compound & space group & case & theory & remark & result \\
\hline
TiTa2W3 & P4/mmm, No. 123 & - & HSE12s & - & near-Fermi-level density of states (DOS, window half-width ≈ 0.4 eV) 0.921 states/eV per atom \\
(10-10)-oriented Sr3AuIn3Ge2 surface & P-62m, No. 189 & 19.6 Å film & hybrid DFT (HSE06) & doubtful: it includes the strain energy of another functional's geometry & surface energy per unit area 0.75 J/m^2 \\
In2GaP2As & P-3m1, No. 164 & - & hybrid DFT (HSE06) & - & near-Fermi-level density of states (DOS, window half-width ≈ 0.4 eV) 0.375 states/eV per atom \\
LiO2 & P21/c, No. 14 & neutral V_O (4-fold site), 24-atom cell, O-rich & DFT (PBEsol) & - & formation energy E_f 1.12 eV \\
BaNbAs & P4/nmm, No. 129 & neutral As_Nb, 24-atom cell & DFT (r2SCAN) & - & average nearest-neighbor outward relaxation at the defect site -0.031 Å; maximum host-atom displacement 0.289 Å \\
(100)-oriented CaCoMnGe2 surface & I-4m2, No. 119 & 7.9 Å film & GAM & - & net magnetic moment μ 0.67 μB per atom \\
Ti2InN & P63/mmc & (11-20) surface, 7.6 Å film & DFT (LDA) & doubtful: it includes the strain energy of another functional's geometry & surface energy per unit area 2.26 J/m^2 \\
Cu2HgSnS2Se2 & C2, No. 5 & Br_S, 1 in 8 & hybrid DFT (HSE06) & - & ΔE_sub 0.72 eV \\